With DFT (PBE), we obtain for the neutral Sb vacancy (VSb) in a sheet of diantimony tritelluride (Sb2Te3) (35-atom cell, Te-rich) a defect formation enthalpy ΔHf of 1.43 eV. With PET-OMat-S (machine-learned potential), we obtain for tetragonal MoGeSi in I4mm a bulk elastic modulus of 175 GPa. Calculations on SrCuO2 in Cmcm with DFT (r2SCAN) yield a density of states within about 0.4 eV of the Fermi energy of 0.167 states/eV per atom. With DFT (PBEsol), we obtain for Zr substituting for Nb in NbMoCo4 in F-43m (1 in 4) an energy of substitution of -0.26 eV. With DFT (PBE), we obtain for monoclinic CoFe in P2_1/m a density of states within about 0.2 eV of the Fermi energy of 0.851 states/eV per atom, an average Fermi velocity of 3.342 10⁵ m/s, a spin polarisation near the Fermi level of -65.24 % and a maximum local spin moment of 2.667 μB. In the lab, CoFe (ordered CsCl type, Pm-3m) shows an ordered moment of 3.05 μB (for Fe, approximate). With DFT (PBEsol), we obtain for an isolated sheet of W2ReMoO8 a workfunction of 4.93 eV. With HSE03, we obtain for the (100) surface of InBiGaAlSb4 in I-4 (6.4 Å film) a VBM depth below vacuum of 5.04 eV. With DFT (PBE), we obtain for tetragonal In3Sn in I4/mmm a formation energy of 0.01 eV/atom.